First-principles data

r2SCAN gives Sc$_5$Ni$_2$Al$_4$ (Pbam) an optical absorption per unit volume of a small spherical particle in water between 400 and 700 nm of 16 μm²/μm³ and an optical absorption per unit volume of a small spherical particle in water between 700 and 1350 nm of 5.5 μm²/μm³.
HSE06 predicts that Tl2Y2PaSe6 (C2/m) has a computed E$_{gap}$ of 2.18 eV.
r2SCAN predicts that CaLa3S4 (Cmmm) has a Ca 3d projected DOS at the Fermi level (states/eV per Ca atom) of 0.20, a La 5d projected DOS at the Fermi level (states/eV per La atom) of 0.80, a La 4f projected DOS at the Fermi level (states/eV per La atom) of 0.17 and a S 3p projected DOS at the Fermi level (states/eV per S atom) of 0.058.
r2SCAN gives SrAu$_6$In$_2$Al$_2$ (C2/m) a per-atom electron population of the occupied Al(3p) states of 2.4 and a DOS-weighted average of E − E$_F$ over occupied Al 3p states of -3.68 eV.
r2SCAN predicts that ScNiIn$_5$ (P4/mmm) has a bulk modulus K of 74 GPa.
r2SCAN+rVV10 gives InAlSeS$_2$ (Cmc2$_1$) a bulk modulus K of 38 GPa.
r2SCAN predicts that Rh$_2$Pt$_2$Zn (C2/m) has an interband ε$_2$ at 0.5 eV of 103, an interband ε$_2$ at 0.75 eV of 87, an interband ε$_2$ at 1 eV of 74, an interband ε$_2$ at 1.25 eV of 71, an interband ε$_2$ at 1.5 eV of 65 and an interband ε$_2$ at 2 eV of 37.
r2SCAN+U gives NaMgFeF6 (P321) a saturation magnetic polarisation J$_s$ of 0.53 T.